Computed values

Sc₅GeTe₄ in #166; r2SCAN+rVV10; density ρ: 5.51 g/cm^3; energy relative to competing phases: 54 meV per atom; cohesive energy: 4.77 eV atom⁻¹; Fermi-level density of states: 0.57 per eV per atom
Fm-3m CaTe(100) on R-3m Sb2Te3(0001); r2SCAN+rVV10; interfacial work of separation: 0.290 J/m^2; minimum interfacial distance: 3.53 Å; interfacial dipole energy: -0.0417 eV
Cu₂SnTe₃(010)/PrMg(100) stack; r2SCAN+rVV10; interfacial work of separation: 2.38 J/m^2; minimum interfacial distance: 2.65 Å; work function difference (Cu₂SnTe₃ minus PrMg): 1.99 eV
Pm-3m Ca3PN(100) on Fm-3m CaO(100); r2SCAN+rVV10; interfacial work of separation: 0.903 J/m^2; minimum interfacial distance: 2.31 Å; interfacial dipole energy: 0.619 eV